Task: estimate the r²SCAN result for orthorhombic CsSnBr3 (space group Pnma).
Answer: net magnetic moment μ 0.00 μB per atom

Task: estimate the r²SCAN result for MgGa$_{2}$O$_{2}$ (space group C2/m, no. 12).
Answer: net magnetic moment μ 0.00 μB per atom